compound & symmetry & theory & effective mass of electrons [mₑ] \\
\hline
TeSe2 & #3 & r²SCAN+rVV10 & 0.20 \\